Simulation summary

| compound | case | theory | remark | electronic energy ΔE of transition state 5 (Si–N scission) with respect to the free reactants [kJ/mol] |
|---|---|---|---|---|
| Si-N bond breaking by H2O (aqueous, Si3N4 cluster model Si(NH₂)₂F-NHSiH₃) | associative pathway in pure water, 3 extra explicit H2O | ωB97M-V/SMD//B3LYP-D4 | this method missed its lab check; the vibrations don't confirm a saddle | -35.1 |